First-principles data

formula & symmetry & method & remark & result \\
\hline
Al₆BAs₇ & R3m, #160 & DFT (r2SCAN) & - & computed lowest direct band-gap energy E_dir 0.618 eV \\
NbPt & P4/mmm, #123 & BEEF-vdW & - & frequency of the lowest Γ-point optical mode (negative values denote imaginary frequencies) 135.4 cm⁻¹ \\
CaZnGa4O8 & F-43m & WC & doubtful & mh* (harmonic average over directions) 3.961 mₑ \\
CsKAuP & P2₁/m, #11 & DFT (PBEsol) & - & formation energy from the elements -0.46 eV atom⁻¹ \\